Relaxed structures from a DFT study of B on Al's site at the As core of the 90° Shockley partial in AlAs (F-43m)

They can include metastable forms and reference structures, such as a clean host or a free molecule. Learned potentials proposed many of the starting structures, and made any amorphous part.

The defect in the dipole's cell (Al287As288B, charge +2), relaxed in r2SCAN:
576
Lattice="19.6482 -19.728 0.0167 22.0094 19.728 -0.0284 0 0 16.0645" pbc="T T T"
As 20.44 -16.855 0.013
Al 22.734 -16.018 0.018
As 15.687 -13.561 0.012
As 22.635 -13.557 0.01
Al 18.013 -12.734 0.011
As 10.992 -10.278 0.024
Al 8.62 -6.134 0.017
As 8.536 -3.666 0.019
Al 3.817 -2.87 0.015
Al 1.108 0.417 0.018
As 35.481 2.83 0.012
As 21.188 2.877 -0.009
Al 23.523 3.715 -0.009
Al 37.807 3.705 -0.011
Al 16.676 3.755 -0.007
As 30.651 6.101 0.039
As 16.739 6.194 0.002
As 23.634 6.172 -0.002
Al 19.045 7.001 -0.002
Al 25.97 6.977 0.005
Al 32.99 6.958 0.005
As 12.154 9.44 -0.01
As 26.004 9.444 0.001
As 19.063 9.451 0.005
Al 14.46 10.227 0.027
Al 21.367 10.281 -0.004
Al 28.332 10.271 0.014
As 21.325 12.74 -0.008
As 28.308 12.742 -0.003
Al 16.723 13.487 -0.005
Al 23.635 13.561 -0.01
As 23.516 16.022 -0.021
Al 18.885 16.83 -0.021
As 3.452 -0.421 0.082
Al 7.984 0.43 0.065
Al 30.634 3.617 0.095
As 14.432 12.668 0.074
Al 31.843 -2.999 0.164
Al 14.071 0.639 0.156
As 32.459 -0.609 0.736
Al 11.516 0.648 1.53
As 34.762 -0.617 1.743
As 12.258 -3.605 1.869
Al 28.5 -2.932 1.921
As 28.843 -0.479 1.941
Al 24.362 0.431 1.935
As 10.959 2.986 1.936
As 16.984 -16.847 2.017
Al 19.296 -16.016 2.023
As 19.178 -13.559 2.018
As 26.064 -13.515 1.993
Al 14.483 -12.769 2.021
Al 21.487 -12.735 2.017
As 14.483 -10.286 2.014
As 21.455 -10.275 2.01
As 28.334 -10.258 1.994
Al 16.82 -9.455 2.014
Al 30.638 -9.479 1.992
Al 9.829 -9.419 2.035
Al 23.759 -9.443 2.01
As 16.87 -6.982 2.013
As 23.793 -6.987 2.004
As 30.621 -7.038 1.979
As 9.843 -6.922 2.023
Al 19.211 -6.165 2.005
Al 26.101 -6.178 2.001
Al 12.193 -6.097 1.957
As 5.04 -3.674 2.03
As 19.363 -3.7 1.999
As 26.199 -3.719 1.993
Al 35.109 -3.05 1.997
Al 14.687 -2.854 1.974
Al 21.716 -2.865 1.976
As 15.189 -0.423 2.041
As 22.014 -0.411 1.976
Al 17.507 0.425 1.999
Al 39.324 0.429 1.972
As 4.231 2.87 2.004
As 17.751 2.875 2.001
As 24.691 2.876 1.988
Al 34.201 3.581 2.021
Al 20.067 3.711 2.001
Al 27.07 3.651 1.989
Al 6.482 3.769 1.972
Al 13.232 3.831 1.998
As 27.145 6.125 2.003
As 34.153 6.077 2.005
As 20.172 6.166 2.006
As 13.291 6.254 2.006
Al 8.703 7.035 1.957
Al 15.605 7.002 2.014
Al 22.487 7 2.006
As 15.612 9.44 2.032
As 29.516 9.436 2.022
As 22.522 9.461 2.007
Al 17.91 10.259 2.014
Al 24.843 10.282 2.008
As 17.868 12.71 2.015
As 24.815 12.749 2.002
Al 20.159 13.548 2.002
Al 27.137 13.586 2.007
As 20.038 16.006 1.989
Al 22.327 16.846 1.987
As 22.001 19.302 1.992
Al 32.92 -6.291 2.11
Al 7.363 -2.8 2.061
Al 4.657 0.426 2.06
Al 29.487 6.948 2.05
As 32.829 -3.855 2.213
As 7.055 -0.345 2.185
As 31.766 2.78 2.155
Al 31.072 0.414 2.473
As 11.815 -0.419 3.736
Al 11.185 -2.811 3.934
As 38.113 -0.426 3.92
Al 27.697 0.406 3.899
Al 35.732 0.413 3.885
As 20.45 -16.855 4.029
Al 22.747 -16.023 4.034
As 15.681 -13.571 4.024
As 22.632 -13.568 4.025
Al 18.008 -12.744 4.024
Al 24.924 -12.735 4.018
As 10.995 -10.285 4.036
As 17.984 -10.281 4.019
As 24.885 -10.285 4.016
Al 20.305 -9.458 4.017
Al 27.183 -9.482 4.007
Al 13.322 -9.42 4.015
As 20.349 -6.995 4.012
As 27.186 -7.046 4.01
As 13.348 -6.926 3.994
Al 29.497 -6.319 4.01
Al 22.665 -6.163 4.01
Al 15.707 -6.138 4.016
Al 8.685 -6.033 4.036
As 29.475 -3.902 3.958
As 36.255 -3.768 4.032
As 15.816 -3.661 4.018
As 22.796 -3.703 4.002
As 8.713 -3.509 4.041
Al 3.799 -2.876 4.029
Al 18.207 -2.867 4.005
Al 25.113 -2.876 4
As 3.476 -0.42 4.034
As 18.544 -0.416 4.041
As 25.392 -0.422 3.974
Al 1.14 0.42 4.007
Al 14.085 0.434 4.039
Al 20.902 0.422 4.006
As 28.214 2.828 4.033
As 14.325 2.89 3.975
As 21.198 2.873 4.005
As 35.454 2.855 4.01
As 7.556 3.015 4.006
Al 16.63 3.709 4.005
Al 23.536 3.71 4
Al 37.799 3.695 3.989
Al 9.835 3.824 3.976
As 16.721 6.16 4.019
As 23.646 6.171 4.009
As 9.851 6.258 3.961
Al 32.993 6.95 4.021
Al 19.029 6.982 4.014
Al 25.983 6.984 4.01
Al 12.143 7.055 4.002
As 19.054 9.436 4.018
As 12.137 9.489 4.004
As 26.026 9.459 4.011
Al 14.457 10.227 4.04
Al 21.359 10.271 4.015
Al 28.356 10.305 4.023
As 21.318 12.731 4.01
As 28.363 12.796 4.01
Al 16.714 13.505 4.027
Al 23.627 13.554 4.008
As 23.503 16.014 3.997
Al 18.862 16.847 3.979
As 30.649 6.102 4.084
As 14.436 12.661 4.08
Al 31.687 -3.042 4.249
Al 30.623 3.62 4.153
Al 8.039 0.619 4.286
As 31.182 -0.623 4.8
Al 10.363 0.644 5.382
As 28.874 -0.625 5.78
As 34.803 -0.482 5.929
Al 39.303 0.416 5.938
As 10.972 2.965 5.939
As 16.962 -16.857 6.027
Al 19.282 -16.029 6.034
As 19.167 -13.569 6.035
As 26.062 -13.517 6.042
Al 14.516 -12.733 6.034
Al 21.479 -12.746 6.033
As 14.496 -10.261 6.021
As 21.445 -10.286 6.028
As 28.335 -10.261 6.018
Al 23.749 -9.457 6.021
Al 30.64 -9.479 6.041
Al 9.832 -9.421 6.045
Al 16.83 -9.447 6.025
As 16.874 -6.98 6.016
As 23.776 -7.004 6.021
As 30.632 -7.043 6.047
As 9.846 -6.924 6.04
Al 19.21 -6.167 6.019
Al 26.084 -6.212 6.02
Al 12.195 -6.092 6.021
As 26.161 -3.762 6.017
As 5.015 -3.707 6.028
As 19.347 -3.705 6.011
As 12.258 -3.595 6.021
Al 28.469 -3.044 5.997
Al 21.686 -2.867 6.014
Al 35.112 -2.946 6.035
Al 7.327 -2.825 6.035
As 22.015 -0.417 6.013
Al 24.342 0.44 5.998
As 4.223 2.874 6.034
As 17.737 2.867 6.015
As 24.673 2.885 6.016
Al 20.063 3.699 6.013
Al 27.033 3.693 6.02
Al 6.483 3.767 6.039
Al 13.242 3.781 5.964
As 13.28 6.222 6
As 20.17 6.158 6.02
As 27.134 6.156 6.03
As 34.199 6.154 6.028
Al 8.706 7.028 5.983
Al 15.591 6.995 6.024
Al 22.488 6.989 6.018
As 15.601 9.437 6.048
As 22.52 9.45 6.02
As 29.513 9.452 6.039
Al 17.905 10.248 6.025
Al 24.843 10.264 6.022
As 17.869 12.697 6.025
As 24.807 12.73 6.014
Al 20.155 13.554 6.014
Al 27.125 13.562 6.013
As 20.024 16.017 5.994
Al 22.32 16.852 6
As 22.012 19.312 5.978
Al 32.936 -6.289 6.106
Al 14.673 -2.837 6.053
As 6.798 -0.415 6.141
As 15.008 -0.377 6.142
Al 4.504 0.416 6.086
Al 17.402 0.423 6.053
Al 34.277 3.69 6.055
Al 29.477 6.971 6.07
As 32.89 -3.851 6.187
As 31.944 2.83 6.178
Al 32.589 0.452 6.492
As 10.349 -0.393 7.7
Al 10.866 -2.819 7.946
As 25.548 -0.418 7.947
Al 27.935 0.408 7.915
Al 35.962 0.394 7.889
Al 9.868 3.803 7.945
As 20.438 -16.857 8.045
As 15.683 -13.564 8.045
As 22.633 -13.561 8.042
Al 18.009 -12.738 8.045
Al 24.917 -12.694 8.035
As 17.982 -10.273 8.039
As 24.896 -10.247 8.032
Al 20.304 -9.453 8.037
Al 13.329 -9.445 8.034
Al 27.202 -9.444 8.025
As 13.374 -6.967 8.01
As 20.346 -6.988 8.033
As 27.228 -6.994 8.031
Al 15.725 -6.165 8.03
Al 22.666 -6.161 8.031
Al 8.62 -6.134 8.05
As 36.256 -3.792 8.032
As 15.864 -3.7 8.025
As 22.802 -3.696 8.027
Al 3.815 -2.87 8.045
Al 18.232 -2.881 8.032
Al 25.125 -2.863 8.02
As 18.569 -0.432 8.018
As 38.268 -0.436 7.98
Al 20.895 0.423 8.01
As 28.242 2.845 8.01
As 35.476 2.827 8.046
As 7.633 2.89 8.022
As 21.192 2.873 8.024
As 14.35 3.037 8.011
Al 23.528 3.714 8.025
Al 37.803 3.702 8.022
Al 16.675 3.756 8.023
As 9.852 6.236 7.986
As 16.738 6.196 8.031
As 23.636 6.17 8.032
Al 12.15 7.024 8.014
Al 19.044 7.002 8.027
Al 25.973 6.971 8.046
Al 32.99 6.958 8.04
As 26.007 9.439 8.037
As 12.141 9.462 8.031
As 19.061 9.452 8.034
Al 21.366 10.281 8.027
Al 28.333 10.27 8.047
As 21.323 12.74 8.022
As 28.309 12.741 8.029
Al 16.714 13.49 8.03
Al 23.633 13.56 8.021
As 23.513 16.021 8.007
Al 18.871 16.827 8.013
Al 22.733 -16.021 8.051
As 10.993 -10.278 8.057
Al 29.534 -6.201 8.056
As 8.537 -3.666 8.051
As 29.59 -3.739 8.083
As 3.451 -0.421 8.114
Al 1.106 0.415 8.05
Al 7.987 0.431 8.095
Al 30.637 3.617 8.142
As 30.653 6.102 8.077
Al 14.451 10.235 8.06
As 14.42 12.678 8.107
Al 14.07 0.64 8.186
Al 31.908 -3.014 8.261
As 32.465 -0.61 8.785
Al 11.513 0.648 9.562
As 34.77 -0.616 9.784
As 12.258 -3.606 9.901
As 16.985 -16.847 10.049
As 26.064 -13.516 10.028
Al 21.487 -12.735 10.049
As 14.482 -10.288 10.048
As 21.455 -10.276 10.043
As 28.334 -10.257 10.03
Al 16.819 -9.457 10.05
Al 23.759 -9.444 10.042
As 16.869 -6.983 10.05
As 23.792 -6.988 10.038
Al 19.21 -6.165 10.046
Al 26.1 -6.181 10.036
Al 12.193 -6.097 9.989
As 26.202 -3.722 10.031
Al 14.687 -2.855 10.007
Al 21.714 -2.865 10.049
As 28.837 -0.493 9.976
As 22.015 -0.411 10.011
Al 17.506 0.424 10.03
Al 24.366 0.429 9.959
Al 39.327 0.429 10.007
As 4.232 2.87 10.037
As 17.75 2.875 10.03
As 24.69 2.874 10.025
As 10.959 2.986 9.967
Al 20.066 3.71 10.03
Al 6.483 3.768 10.005
Al 13.232 3.832 10.027
As 34.15 6.072 10.038
As 20.172 6.166 10.036
As 13.291 6.255 10.033
Al 8.704 7.035 9.991
Al 15.605 7.002 10.043
Al 22.487 7 10.038
As 22.522 9.461 10.037
Al 17.91 10.259 10.044
Al 24.843 10.282 10.04
As 17.868 12.71 10.044
As 24.815 12.749 10.033
Al 20.159 13.548 10.032
Al 27.136 13.586 10.038
As 20.038 16.006 10.017
Al 22.328 16.846 10.016
As 22.003 19.302 10.027
Al 19.297 -16.016 10.054
As 19.178 -13.559 10.05
Al 14.481 -12.772 10.055
Al 30.637 -9.475 10.056
Al 9.829 -9.42 10.069
As 30.618 -7.032 10.079
As 9.842 -6.923 10.056
As 5.039 -3.674 10.06
As 19.362 -3.7 10.051
Al 35.12 -3.047 10.063
Al 28.505 -2.945 10.127
Al 7.363 -2.8 10.091
As 15.187 -0.424 10.071
Al 4.658 0.426 10.091
Al 27.071 3.64 10.057
Al 34.197 3.574 10.059
As 27.146 6.117 10.053
Al 29.487 6.945 10.087
As 15.611 9.441 10.059
As 29.515 9.434 10.056
Al 32.924 -6.296 10.16
As 7.056 -0.345 10.215
As 31.762 2.758 10.2
As 32.847 -3.864 10.315
Al 31.058 0.385 10.537
As 11.813 -0.42 11.767
Al 35.736 0.415 11.921
As 24.887 -10.281 12.049
Al 27.186 -9.483 12.043
Al 13.32 -9.421 12.048
As 20.363 -6.989 12.049
As 27.186 -7.046 12.045
As 13.346 -6.927 12.027
Al 18.2 -2.865 12.045
Al 11.182 -2.811 11.965
As 25.38 -0.419 12.003
As 38.117 -0.425 11.956
Al 27.702 0.33 11.965
Al 1.143 0.422 12.04
Al 20.9 0.426 12.038
As 14.325 2.888 12.004
As 21.194 2.877 12.037
As 35.46 2.857 12.043
As 7.558 3.013 12.039
Al 16.629 3.708 12.035
Al 23.531 3.71 12.033
Al 37.803 3.698 12.022
Al 9.836 3.823 12.008
As 16.721 6.159 12.048
As 23.644 6.172 12.041
As 9.852 6.256 11.993
Al 12.148 7.042 12.037
Al 19.029 6.982 12.044
Al 25.98 6.986 12.048
As 19.055 9.435 12.047
As 12.147 9.472 12.045
As 26.024 9.461 12.045
Al 21.359 10.271 12.046
As 21.319 12.731 12.04
As 28.361 12.796 12.041
Al 23.627 13.555 12.038
As 23.505 16.015 12.026
Al 18.88 16.85 12.016
As 20.452 -16.853 12.061
Al 22.749 -16.021 12.066
As 15.685 -13.569 12.057
As 22.634 -13.565 12.057
Al 18.011 -12.74 12.057
Al 24.925 -12.731 12.052
As 10.994 -10.288 12.069
As 17.99 -10.276 12.053
Al 20.313 -9.452 12.052
Al 29.477 -6.278 12.102
Al 22.681 -6.154 12.051
Al 15.705 -6.137 12.051
Al 8.684 -6.033 12.068
As 36.281 -3.772 12.077
As 15.81 -3.66 12.054
As 22.851 -3.698 12.062
As 8.711 -3.51 12.072
Al 3.801 -2.876 12.059
Al 25.187 -2.874 12.069
As 3.478 -0.42 12.066
As 18.542 -0.414 12.074
Al 14.084 0.433 12.069
As 28.223 2.769 12.096
As 30.647 6.093 12.118
Al 32.991 6.946 12.053
Al 14.466 10.217 12.075
Al 28.354 10.306 12.055
As 14.449 12.649 12.118
Al 16.724 13.501 12.062
Al 30.622 3.609 12.193
As 29.392 -3.837 12.268
Al 31.672 -3.054 12.338
Al 8.038 0.617 12.317
As 31.122 -0.667 12.877
Al 10.365 0.644 13.417
As 28.792 -0.895 13.832
As 16.877 -6.977 14.048
As 19.355 -3.701 14.043
As 26.454 -3.651 14.046
B 28.502 -3.026 14.006
Al 21.699 -2.865 14.045
As 34.787 -0.482 13.954
As 22.01 -0.413 14.045
Al 24.335 0.442 14.03
Al 39.307 0.421 13.972
As 17.734 2.87 14.047
As 24.669 2.886 14.048
As 10.972 2.964 13.973
Al 20.059 3.702 14.045
Al 13.245 3.772 13.996
As 13.286 6.209 14.031
Al 8.707 7.025 14.016
Al 22.485 6.991 14.049
As 24.806 12.733 14.045
Al 20.163 13.554 14.047
Al 27.125 13.563 14.045
As 20.039 16.016 14.029
Al 22.33 16.854 14.033
As 22.015 19.313 14.011
As 16.969 -16.852 14.06
Al 19.289 -16.021 14.066
As 19.177 -13.559 14.067
As 26.063 -13.517 14.074
Al 14.519 -12.731 14.066
Al 21.489 -12.73 14.065
As 14.499 -10.259 14.053
As 21.467 -10.264 14.061
As 28.338 -10.264 14.051
Al 30.646 -9.496 14.075
Al 9.83 -9.422 14.076
Al 16.833 -9.444 14.058
Al 23.775 -9.421 14.054
As 30.647 -7.064 14.083
As 23.833 -6.953 14.053
As 9.844 -6.925 14.072
Al 32.947 -6.302 14.141
Al 19.215 -6.163 14.052
Al 12.192 -6.092 14.053
Al 26.154 -6.132 14.052
As 5.014 -3.706 14.06
As 12.253 -3.595 14.053
Al 35.131 -2.942 14.068
Al 7.326 -2.826 14.067
Al 14.665 -2.835 14.085
Al 4.505 0.417 14.119
Al 17.399 0.426 14.086
As 4.223 2.874 14.067
Al 27.033 3.682 14.054
Al 34.284 3.691 14.086
Al 6.484 3.766 14.071
As 27.133 6.148 14.061
As 20.168 6.16 14.051
As 34.201 6.155 14.06
Al 15.595 6.988 14.057
Al 29.474 6.97 14.099
As 15.61 9.429 14.082
As 22.519 9.451 14.052
As 29.511 9.451 14.07
Al 17.912 10.244 14.057
Al 24.84 10.27 14.053
As 17.879 12.692 14.058
As 32.922 -3.868 14.228
As 6.798 -0.415 14.173
As 15.006 -0.376 14.174
As 31.953 2.829 14.205
Al 32.565 0.445 14.52
As 10.346 -0.394 15.735
As 29.485 -3.661 15.839
Al 27.926 0.348 15.924
Al 35.953 0.394 15.914
As 13.373 -6.966 16.041
Al 29.518 -6.152 16.035
As 22.86 -3.69 16.029
Al 25.202 -2.859 16.012
Al 10.864 -2.819 15.98
As 18.566 -0.43 16.049
As 25.534 -0.41 15.985
As 38.263 -0.434 16.008
Al 20.892 0.428 16.041
As 28.25 2.803 16.018
As 14.351 3.036 16.047
Al 9.867 3.8 15.978
As 9.853 6.233 16.019
Al 12.155 7.008 16.044
Al 24.918 -12.689 16.066
As 17.988 -10.268 16.069
As 24.9 -10.241 16.064
Al 13.328 -9.444 16.065
Al 20.312 -9.446 16.066
Al 27.206 -9.441 16.054
As 20.36 -6.981 16.061
As 27.233 -6.99 16.062
Al 15.724 -6.163 16.06
Al 22.683 -6.151 16.055
As 36.277 -3.794 16.057
As 15.859 -3.698 16.054
Al 18.226 -2.879 16.056
As 7.632 2.889 16.054
